{"formula": "V_N near the Si₃N₄/Al₀.₂₅Ga₀.₇₅N interface on the polar faces of Al₀.₂₅Ga₀.₇₅N", "case": "amorphous Si₃N₄ on Al₀.₂₅Ga₀.₇₅N(0001̄) (N face), interface no. 2, 1.8 Å from the interface into the Si₃N₄, site with 3 Si nearest neighbours", "xc": "HISS", "remark": "one site in one model; the carrier is trapped on other atoms nearby; the same calculation in HSE06 missed its lab check", "effective Hubbard correlation energy U of the defect at charge +1 [eV]": 0.95, "effective Hubbard correlation energy U of the defect at charge 0 [eV]": -1.18}